First-principles data

Crystal  Space group  Theory  Result
C₈H₆Br₄  P-1  r²SCAN+rVV10  hole mass (at 16° from [011]) 1.7 m_e; hole mass (at 5° from [11−1]) 3.0 m_e; hole mass (at 19° from a) 11 m_e
TlPbInCl₆  P312  r²SCAN+rVV10  electrons per atom (filled shells, In 5s) 0.8; band centre from the valence band top (filled shells, In 5s) -6.54 eV; electrons per atom (filled shells, In 5p) 1.4; electrons per atom (filled shells, Cl 3p) 5.4; band centre from the valence band top (filled shells, Cl 3p) -1.89 eV
EuPdAl₄Si₂  P4/mmm  r²SCAN  quadrupole coupling size (Pd) 23.5 MHz; highest NQR line (Pd) 7.06 MHz; field gradient Vzz (Al) 2.48 ×10²¹ V/m²; field gradient's asymmetry (Al) 0.57; quadrupole coupling size (Al) 8.81 MHz; highest NQR line (Al) 2.50 MHz
Tl₃BiSc₂S₆  C2/m  r²SCAN  electrons per atom (filled shells, Tl 6s) 1.9; band centre from the valence band top (filled shells, Tl 6s) -4.86 eV; electrons per atom (filled shells, Tl 6p) 0.9; electrons per atom (filled shells, Bi 6s) 2.0; band centre from the valence band top (filled shells, Bi 6s) -10.34 eV; electrons per atom (filled shells, Bi 6p) 2.1
Sc5NiIn4  P4/mmm  r²SCAN  field gradient Vzz (Ni) 0.86 ×10²¹ V/m²; field gradient's asymmetry (Ni) 0.00; quadrupole coupling size (Ni) 3.35 MHz; highest NQR line (Ni) 1.68 MHz
Nb₉PdAs₇  P-6  r²SCAN  electrons per atom (filled shells, Nb 4d) 4.4; band centre from the Fermi level (filled shells, Nb 4d) -2.76 eV; electrons per atom (filled shells, Pd 4d) 9.1; band centre from the Fermi level (filled shells, Pd 4d) -4.05 eV; electrons per atom (filled shells, As 4s) 1.4; band centre from the Fermi level (filled shells, As 4s) -12.28 eV
Hf₂Pd₄Cu₃  C2/m  r²SCAN  interband ε2 (0.5 eV) 59; interband ε2 (0.75 eV) 31; interband ε2 (1 eV) 18; interband ε2 (1.25 eV) 19; interband ε2 (1.5 eV) 19; interband ε2 (2 eV) 21
C₁₃H₈CuN₇S  P2₁/m  r²SCAN+rVV10  energy above hull 315 meV/atom; cohesive energy 5.18 eV/atom; density 1.89 g/cm³